{"formula": "low-density amorphous InGaZnO₄ (5.53 g/cm³)", "case": "O atom (bonded to 2 In and 1 Ga at 1.83 to 2.13 Å) (the lower in coupling of 2 such), defect-free, quenched sample 6", "xc": "r2SCAN meta-GGA", "remark": "such values missed their lab check; a learned potential made the glass; the sign means little, as η is near 1", "quadrupole coupling C_Q of ¹⁷O [MHz]": -4.46, "field-gradient asymmetry η": 0.97}